Calculated properties

compound	space group	system	functional	remark	principal ¹⁷O hyperfine value (smallest in size) [MHz]	principal ¹⁷O hyperfine value (middle in size) [MHz]	principal ¹⁷O hyperfine value (largest in size) [MHz]	core-polarization part of the isotropic ¹⁷O hyperfine coupling [MHz]
α-quartz silicon dioxide	P3<sub>2</sub>21	Cu<sub>i</sub>-Sn<sub>Si</sub>, charge 0, spin 1/2, about C1 symmetry, nucleus: O with 1 Si at 1.59 Å and 1 Sn at 1.97 Å, 1.97 Å from the atom with the most spin	HSE06	this charge is never the stable one	-89.4	-89.7	-160	17.9